| compound | space group | case | functional | result |
|---|---|---|---|---|
| Sc2YAl2N5 | R3m | (0001) plane strained biaxially by +1.5% | DFT (LDA) | strain energy 6.901 meV per atom; mean biaxial stress (tension positive) 7.304 GPa |
| Cd3Zn2STe4 | Imm2 | - | DFT (PBEsol) | softest optical mode frequency at q = 0 (negative if unstable) 29.38 cm⁻¹ |
| ScNiGa5 | P4/mmm | - | DFT (r2SCAN) | intrinsic resistivity at 300 K 14.1 uOhm cm |
| Sc2Co3Ga | R-3m | ε_[1-100] = +1%, uniaxial | DFT (r2SCAN) | softest optical mode frequency at q = 0 (negative if unstable) 85.96 cm⁻¹ |